formula; system; theory; remark; result
hydroxylated monoclinic HfO2(001) surface (7.6 bridging OH/nm²); C atom (bonded to 2 H, C and S) of intact adsorbed EtSH, surface concentration Γ = 0.95 nm⁻²; r2SCAN on r2SCAN+rVV10 geometries; -; "initial-state Bader charge of C (no core hole) -0.05 e; Bader atomic charge q(C) in the core-hole final state, hole charge counted -1.09 e; Bader electrons gained by the adsorbate upon core-hole creation (overestimates the charge transfer) 0.16"
H-terminated Si0.5Ge0.5(100)-(2×1) (one H per dimer atom); "C atom (in C6H18AlN3; bonded to 3 H and N; C-N 1.49 Å; one of 2 alike) of reacted Al(NMe2)3 (inserted into a surface Ge-Si bond), surface concentration Γ = 0.82 nm⁻²"; r2SCAN on r2SCAN+rVV10 geometries; "one random arrangement of the alloy; other products may be lower"; "initial-state Bader charge of C (no core hole) 0.24 e; Bader atomic charge q(C) in the core-hole final state, hole charge counted -0.82 e; Bader electrons gained by the adsorbate upon core-hole creation (overestimates the charge transfer) 0.17; initial-state ΔBE(C 1s) range across like atoms (max − min) 0.15 eV"
MgO(100) (clean surface); "C atom (in a molecule with no bond to the surface; bonded to H, 2 C and Hf; one of 5 alike) of intact adsorbed HfCp(NMe2)3, surface concentration Γ = 0.71 nm⁻²"; r2SCAN on r2SCAN+rVV10 geometries; -; "initial-state Bader charge of C (no core hole) -0.13 e; Bader atomic charge q(C) in the core-hole final state, hole charge counted -1.26 e; Bader electrons gained by the adsorbate upon core-hole creation (overestimates the charge transfer) 0.11; initial-state ΔBE(C 1s) range across like atoms (max − min) 0.10 eV"
(111) surface of TiN with a full NH overlayer where the next nitrogen layer would lie; "C atom (in CH3O3S, which has no bond to the surface; bonded to 3 H and S) of reacted MeSO3H (split into CH3O3S (with no bond to the surface) and H (on N)), surface concentration Γ = 1.08 nm⁻²"; r2SCAN on r2SCAN+rVV10 geometries; "an idealized termination; other products may be lower; the hole is probably overscreened in this small cell; a charge-transfer final state, so the main line may lie higher"; "Bader atomic charge q(C) in the core-hole final state, hole charge counted -1.27 e; Bader electrons gained by the adsorbate upon core-hole creation (overestimates the charge transfer) 0.48"
a-SiO2 capped with 2.1 trimethylsiloxy and 2.1 OH groups per nm²; "C atom (in C5H8O2; bonded to H and 2 C) of reacted acetylacetone (enol) (turned into C6H11O2 (with CH3 from the slab, on Si)), surface concentration Γ = 0.69 nm⁻²"; r2SCAN on r2SCAN+rVV10 geometries; "one small patch, and a learned potential made the glass; the surface is metastable, as it has a lower form; other products may be lower"; "initial-state Bader charge of C (no core hole) -0.08 e; Bader atomic charge q(C) in the core-hole final state, hole charge counted -1.23 e; Bader electrons gained by the adsorbate upon core-hole creation (overestimates the charge transfer) 0.19"
chlorinated rutile TiO2(110), with 2.6 terminal Cl and 2.6 bridging Cl per nm²; C atom (bonded to 2 H, C and S) of intact adsorbed EtSH, surface concentration Γ = 0.87 nm⁻²; r2SCAN on r2SCAN+rVV10 geometries; -; "initial-state Bader charge of C (no core hole) -0.09 e; Bader atomic charge q(C) in the core-hole final state, hole charge counted -1.09 e; Bader electrons gained by the adsorbate upon core-hole creation (overestimates the charge transfer) 0.20"
hydroxyl-covered wurtzite-type ZnO(0001) bearing 5.6 bridge-bonded OH groups per square nanometer; "C atom (in C2H5Zn; bonded to 2 H, C and Zn) of reacted ZnEt2 (split into C2H5Zn (on O) and C2H5 (on Zn)), surface concentration Γ = 0.92 nm⁻²"; r2SCAN on r2SCAN+rVV10 geometries; "the slab has an unscreened polarization field; other products may be lower"; "initial-state Bader charge of C (no core hole) -0.28 e; Bader atomic charge q(C) in the core-hole final state, hole charge counted -1.12 e; Bader electrons gained by the adsorbate upon core-hole creation (overestimates the charge transfer) 0.22"
hydroxylated α-Al2O3(0001) termination with 15.3 μ-OH/nm²; "C atom (in a molecule with no bond to the surface; bonded to 2 H, N and C; one of 4 alike) of intact adsorbed Hf(NEtMe)4, surface concentration Γ = 0.73 nm⁻²"; r2SCAN on r2SCAN+rVV10 geometries; -; "initial-state Bader charge of C (no core hole) 0.35 e; Bader atomic charge q(C) in the core-hole final state, hole charge counted -0.74 e; Bader electrons gained by the adsorbate upon core-hole creation (overestimates the charge transfer) 0.07; initial-state ΔBE(C 1s) range across like atoms (max − min) 0.13 eV"